Computed values

[r2SCAN shifted to the HSE06 gap] LiLa2AsO6 (space group C2/m): refractive index at 589 nm (perpendicular to the bc plane) = 2.06, refractive index at 589 nm (along b) = 2.07, refractive index at 589 nm (along c) = 2.09
[r²SCAN] Zn₃Au₂Sr (space group P6/mmm): field gradient Vzz (Sr) = 7.09 ×10²¹ V/m², field gradient's asymmetry (Sr) = 0.00, quadrupole coupling size (Sr) = 52.3 MHz, highest NQR line (Sr) = 8.72 MHz, field gradient Vzz (Zn) = 5.99 ×10²¹ V/m², field gradient's asymmetry (Zn) = 0.61
[r²SCAN] In₂Rh₄CrMg (space group P4/mmm): energy of formation = -0.47 eV/atom
[r²SCAN] AlAu₄Mg₃ (space group P4/mmm): electrons per atom (filled shells, Au 5d) = 9.8, band centre from the Fermi level (filled shells, Au 5d) = -5.31 eV, electrons per atom (filled shells, Al 3p) = 2.9, band centre from the Fermi level (filled shells, Al 3p) = -4.14 eV